Computed values

Crystal & Space group & Functional & Shear modulus [GPa] & Young's modulus [GPa] \\
\hline
tetragonal Cs$_2$Ta$_2$VO$_8$ & No. 100 & r2SCAN+U & 48 & 125 \\
Ce2CrN3 & Immm & DFT (PBE) & 99.3 & 250 \\
orthorhombic BaNiC$_2$ & No. 63 & r2SCAN+rVV10 & 60 & 149 \\
cubic Sc$_4$ReRu$_6$As$_6$ & No. 229 & DFT (r2SCAN) & 108 & 272 \\
CeRh & Pm-3m & DFT (PBE) & 9.3 & 27 \\
tetragonal NaBaAg$_2$Te$_4$ & No. 99 & r2SCAN+rVV10 & 15 & 39 \\
orthorhombic CaPtSb & No. 62 & DFT (r2SCAN) & 40 & 104 \\
monoclinic VOClF & No. 9 & r2SCAN+U & 31 & 73 \\
orthorhombic TiCuBe & No. 74 & DFT (r2SCAN) & 84 & 210 \\
Li2GeF6 & P42/mnm & DFT (r2SCAN) & 35.2 & 88 \\
trigonal Ag$_2$AuIn$_5$Bi & No. 156 & DFT (r2SCAN) & 13 & 37 \\
hexagonal CeZrCSe & No. 186 & DFT (PBE) & 74 & 184 \\